Computed values

Experimentally, Fe (fcc, Fm-3m) has an ordered moment of 0.7 μB (for Fe, metastable fcc phase). WC predicts that Fe (No. 225) (remark: doubtful) has a highest spin magnetic moment among all atomic sites of 0.593 Bohr magnetons.
LDA predicts that an ultrathin sheet of SeTeV has a highest spin magnetic moment among all atomic sites of 0.648 Bohr magnetons.
r2SCAN gives K2Ni2Ge2O7 (P-31m) a highest spin magnetic moment among all atomic sites of 1.700 Bohr magnetons.
PBE predicts that B₂Mn₅P (No. 140) has a highest spin magnetic moment among all atomic sites of 1.740 Bohr magnetons.
PBEsol predicts that ordered MnSe₀.₅Te₀.₅ (No. 160) (spins alternating (0001) planes) has a highest spin magnetic moment among all atomic sites of 3.915 Bohr magnetons and a total energy relative to the ferromagnetically initialized calculation of -223.2 meV per Mn atom.
LDA (VWN) gives Ag₃Cd₂Eu (No. 65) (on the lattice of EuAg3Au2) a highest spin magnetic moment among all atomic sites of 6.737 Bohr magnetons.
PBE predicts that V2Ni12P7 (P-6) has a highest spin magnetic moment among all atomic sites of 0.000 Bohr magnetons.
PBE gives BCuFe (No. 43) a highest spin magnetic moment among all atomic sites of 0.680 Bohr magnetons.
r²SCAN+D3(BJ) predicts that HfNbO₈VZr (No. 82) (at 3 GPa) has a highest spin magnetic moment among all atomic sites of 1.487 Bohr magnetons.
PBE+U predicts that K6V6NiO14 (R-3) has a highest spin magnetic moment among all atomic sites of 1.770 Bohr magnetons.
PBE+U predicts that Ag₄F₇Ni (No. 216) has a highest spin magnetic moment among all atomic sites of 1.780 Bohr magnetons.
PBE+U gives BeCo₂O₄ (No. 227) a highest spin magnetic moment among all atomic sites of 0.000 Bohr magnetons.
PBE+U predicts that CaCr₂O₆Sn (No. 5) has a highest spin magnetic moment among all atomic sites of 2.980 Bohr magnetons.
PBE+U gives Cu₂F₈GdNa (No. 97) a highest spin magnetic moment among all atomic sites of 6.850 Bohr magnetons.
PBE+U predicts that BaCo₂Ge₂O₇ (No. 63) has a highest spin magnetic moment among all atomic sites of 2.700 Bohr magnetons.
PBE gives HfNbO₈Ti₂ (No. 65) a highest spin magnetic moment among all atomic sites of 0.257 Bohr magnetons.
r2SCAN predicts that a sheet of TiCrCl6 has a highest spin magnetic moment among all atomic sites of 3.096 Bohr magnetons.
PBE gives FeAl2O4 (Fd-3m) (+2% uniaxial strain along [110]) a highest spin magnetic moment among all atomic sites of 3.485 Bohr magnetons, a strain energy E_s of 2.272 meV per atom and a σ (uniaxial, tension positive) of 3.997 GPa.
PBEsol0 gives F₃MnNa (No. 221) (remark: not the ground state) a highest spin magnetic moment among all atomic sites of 4.647 Bohr magnetons.
PBEsol predicts that O₁₄P₄SrV₂ (No. 2) (-1.5% uniaxial strain along [010]) has a highest spin magnetic moment among all atomic sites of 1.884 Bohr magnetons, a strain energy E_s of 0.766 meV per atom and a σ (uniaxial, tension positive) of -1.301 GPa.
In experiments on unstrained K2NiF4 (K2NiF4 type, I4/mmm), the ordered moment is 2 μB (for Ni). LDA+U gives K2NiF4 (I4/mmm) (+2.25% shear strain between [100] and [001]) a highest spin magnetic moment among all atomic sites of 1.714 Bohr magnetons.
Experiment gives unstrained CoO4S (α, Cmcm) an ordered moment of 3.3 μB (for Co, 4.2 K). PBE predicts that CoO₄S (No. 63) (-2.4% biaxial strain in the (100) plane) has a highest spin magnetic moment among all atomic sites of 2.498 Bohr magnetons, a strain energy E_s of 4.789 meV per atom and a half-trace of the in-plane stress tensor (compression negative) of -2.704 GPa.
PBE+U gives GdCr10Ga3C (Fmm2) a highest spin magnetic moment among all atomic sites of 6.910 Bohr magnetons.
PBE gives Fe3Co2Ni (P4/mmm) (+3% uniaxial strain along [001]) a highest spin magnetic moment among all atomic sites of 2.707 Bohr magnetons.